First-principles data

- the gas-phase insertion Ru(CH3)Cp(CO)2 + SiCl2 → Ru(SiCl2CH3)Cp(CO)2: ωB97X-D3(BJ) distance in the product between the formerly bonded Ru and C atoms 3.62 Å, BO_Mayer(Ru–C) of the broken bond in the product 0.00, length of the newly formed Ru–Si bond in the product 2.32 Å, Ru–Si Mayer bond order in the product (new bond) 0.90, length of the newly formed Si–C bond in the product 1.86 Å, Si–C Mayer bond order in the product (new bond) 1.18
- transition state of the gas-phase reaction Ru(cyclo[CHCHCHCHN])(EtCp) + Si(OH)3(Si(OH)3) → Ru(cyclo[CHCHCHCHN])(Si(OH)3) + Si(OH)3(cyclo[C(CH2CH3)CHCHCHCH]), singlet path, step 1 of 2; second reactant: a molecular model of an oxygen vacancy, which is an Si-Si bond; surface modeled: silica: ωB97X-D3(BJ) ruthenium–carbon distance for the bond that the reaction cleaves 2.10 Å, Ru-C Mayer bond order (bond broken by the reaction) 2.79, interatomic distance for the Si–Si bond that undergoes cleavage 2.46 Å, Mayer bond index of the scissile Si–Si bond 0.68, Ru-Si bond distance (bond that forms during the reaction) 2.80 Å, Mayer bond order for the ruthenium–silicon bond established in the course of the reaction 0.35